Computed values

We ran PBEsol+DMFT on Ru2Rh2Co (R3m) and found that its largest lasting magnetic moment of any d shell in the paramagnetic regime is 0.691 μB, its maximum short-time (τ = 0) d-shell moment is 1.628 μB and its ratio of the quasiparticle effective mass to the band mass is 1.528.
We ran PBEsol+DMFT on SrRu2SiP (I4mm) and found that its largest lasting magnetic moment of any d shell in the paramagnetic regime is 0.057 μB, its maximum short-time (τ = 0) d-shell moment is 1.405 μB and its ratio of the quasiparticle effective mass to the band mass is 1.091.
We ran PBEsol+DMFT on VMnIrNi (Pmmm) and found that its largest lasting magnetic moment of any d shell in the paramagnetic regime is 1.435 μB, its maximum short-time (τ = 0) d-shell moment is 2.434 μB and its ratio of the quasiparticle effective mass to the band mass is 2.496.
We ran PBEsol+DMFT on Mn5Pt (Cmmm, No. 65) (strained +1.12% in shear between [001] and [100]) and found that its largest lasting magnetic moment of any d shell in the paramagnetic regime is 1.998 μB, its maximum short-time (τ = 0) d-shell moment is 2.741 μB and its ratio of the quasiparticle effective mass to the band mass is 3.192.
When gamma-MnS (P63mc) is calculated with PBEsol+DMFT (remark: not the ground state), the largest lasting magnetic moment of any d shell in the paramagnetic regime is 4.459 μB and the maximum short-time (τ = 0) d-shell moment is 4.508 μB.
We ran PBEsol+DMFT on B2Co2Mg (I4/mmm, No. 139) and found that its largest lasting magnetic moment of any d shell in the paramagnetic regime is 0.055 μB, its maximum short-time (τ = 0) d-shell moment is 1.374 μB and its ratio of the quasiparticle effective mass to the band mass is 1.234.
When FeGa2MnNi4 (P4/mmm, No. 123) is calculated with PBEsol+DMFT, the largest lasting magnetic moment of any d shell in the paramagnetic regime is 3.353 μB and the maximum short-time (τ = 0) d-shell moment is 3.539 μB.
We ran PBEsol+DMFT on Ni3Sb (Pm-3m) and found that its largest lasting magnetic moment of any d shell in the paramagnetic regime is 0.097 μB, its maximum short-time (τ = 0) d-shell moment is 0.982 μB and its ratio of the quasiparticle effective mass to the band mass is 1.498.